We ran r²SCAN on an O vacancy (charge +1; the missing O was bonded to 3 In; nearest metals In at 2.2 Å, In at 2.3 Å, In at 3.0 Å, Zn at 3.2 Å and In at 3.7 Å) in low-density amorphous structure of InGaZnO₄ at 4.75 grams per cubic centimetre (remark: not checked against measurements; a learned potential made the glass; this form is never the stable one in HSE06) and found that its standard deviation of the full EPR spectrum due to In, Ga and H hyperfine splittings is 259.7 mT, its square root of the second central moment of the full EPR spectrum due to In, Ga and H hyperfine interactions without the nucleus contributing most is 161.4 mT and its spin PR (fraction of the ~170-atom supercell) is 0.077.

When an O vacancy (charge +1; the missing O was bonded to 1 In, 1 Ga and 2 Zn; nearest metals Ga at 1.9 Å, Zn at 2.0 Å, Zn at 2.3 Å, In at 2.8 Å and Ga at 3.5 Å) in amorphous In-Ga-Zn oxide (In:Ga:Zn = 1:3:6) is calculated with LAK on r²SCAN geometries (remark: not checked against measurements; a learned potential made the glass; this form is never the stable one in HSE06), the standard deviation of the full EPR spectrum due to In, Ga and H hyperfine splittings is 41.3 mT, the square root of the second central moment of the full EPR spectrum due to In, Ga and H hyperfine interactions without the nucleus contributing most is 8.3 mT and the spin PR (fraction of the ~150-atom supercell) is 0.058.

We ran HSE06 on r²SCAN geometries on an O vacancy (charge +1; the missing O was bonded to 1 In and 2 Ga; nearest metals Ga at 1.8 Å, In at 2.0 Å, Ga at 2.2 Å, Zn at 3.4 Å and In at 3.6 Å) in amorphous 2:1:1 indium-gallium-zinc oxide (remark: not checked against measurements; a learned potential made the glass; this form is never the stable one in HSE06) and found that its standard deviation of the full EPR spectrum due to In, Ga and H hyperfine splittings is 112.8 mT, its square root of the second central moment of the full EPR spectrum due to In, Ga and H hyperfine interactions without the nucleus contributing most is 71.9 mT and its spin PR (fraction of the ~170-atom supercell) is 0.039.

When an O vacancy holding one H (charge 0; as H on metal; the missing O was bonded to 2 Ga and 1 Zn; nearest metals Zn at 1.8 Å, Ga at 1.9 Å, Zn at 2.5 Å, Ga at 2.8 Å and Ga at 3.3 Å) in non-crystalline Ga-Zn oxide of metal composition Ga:Zn = 1:1 is calculated with HSE06 on r²SCAN geometries (remark: not checked against measurements; a learned potential made the glass; this form is never the stable one in HSE06), the standard deviation of the full EPR spectrum due to In, Ga and H hyperfine splittings is 111.4 mT, the square root of the second central moment of the full EPR spectrum due to In, Ga and H hyperfine interactions without the nucleus contributing most is 1.3 mT and the spin PR (fraction of the ~160-atom supercell) is 0.029.

When an O vacancy (charge +1; the missing O was bonded to 4 In; nearest metals In at 2.0 Å, In at 2.2 Å, In at 2.3 Å, In at 2.7 Å and In at 3.4 Å) in a-In₂O₃ is calculated with r²SCAN (remark: not checked against measurements; a learned potential made the glass; it may ionize in a larger cell; this form is never the stable one in HSE06), the standard deviation of the full EPR spectrum due to In, Ga and H hyperfine splittings is 201.7 mT, the square root of the second central moment of the full EPR spectrum due to In, Ga and H hyperfine interactions without the nucleus contributing most is 94.5 mT and the spin PR (fraction of the ~180-atom supercell) is 0.091.

We ran HSE06 on r²SCAN geometries on an O vacancy (charge +1; the missing O was bonded to 1 In, 1 Ga and 2 Zn; nearest metals Ga at 1.9 Å, In at 2.0 Å, Zn at 2.0 Å, Zn at 2.8 Å and Zn at 2.9 Å) in amorphous 5:1:6 indium-gallium-zinc oxide (remark: not checked against measurements; a learned potential made the glass; it may ionize in a larger cell; this form is never the stable one in HSE06) and found that its standard deviation of the full EPR spectrum due to In, Ga and H hyperfine splittings is 259.6 mT, its square root of the second central moment of the full EPR spectrum due to In, Ga and H hyperfine interactions without the nucleus contributing most is 18.8 mT and its spin PR (fraction of the ~160-atom supercell) is 0.053.

When an O vacancy holding one H (charge 0; as H on metal; the missing O was bonded to 1 Ga and 2 Zn; nearest metals Zn at 1.4 Å, Zn at 2.0 Å, Ga at 2.6 Å, Ga at 3.2 Å and Zn at 3.5 Å) in non-crystalline Ga-Zn oxide of metal composition Ga:Zn = 1:2 is calculated with r²SCAN (remark: not checked against measurements; a learned potential made the glass; this form is never the stable one in HSE06), the standard deviation of the full EPR spectrum due to In, Ga and H hyperfine splittings is 55.0 mT, the square root of the second central moment of the full EPR spectrum due to In, Ga and H hyperfine interactions without the nucleus contributing most is 0.7 mT and the spin PR (fraction of the ~160-atom supercell) is 0.049.

When interstitial H (charge 0; as H on metal; nearest metals Zn at 1.7 Å, In at 2.4 Å, Zn at 2.8 Å, In at 2.9 Å and Zn at 3.1 Å) in non-crystalline In-Zn oxide of metal composition In:Zn = 1:2 is calculated with r²SCAN (remark: not checked against measurements; a learned potential made the glass; the structure isn't a minimum in HSE06; this form is never the stable one in HSE06), the standard deviation of the full EPR spectrum due to In, Ga and H hyperfine splittings is 18.6 mT, the square root of the second central moment of the full EPR spectrum due to In, Ga and H hyperfine interactions without the nucleus contributing most is 13.3 mT and the spin PR (fraction of the ~160-atom supercell) is 0.048.